gas-to-solid reaction forming one W(s) from WCl$_5$(g) and 5/4 CH$_3$OH(g), with 5/4 CO(g) and 5 HCl(g) as by-products; ωB97M-V with measured sublimation enthalpies (remark: this method missed its lab check); Δ$_r$H(298 K): 1.02 eV